DFT results

## B2 YCd (Pm-3m)
r2SCAN results
remark: metallic, and in good metals electrons carry most of the heat
electronic thermal conductivity by Wiedemann Franz at 300 K: 26 W/(m K)
bulk over shear modulus: 1.97
longitudinal sound speed: 4.02 km/s
transverse sound speed: 2.21 km/s
mean sound speed: 2.46 km/s
Debye temperature: 247 K
minimum lattice thermal conductivity: 0.53 W/(m K)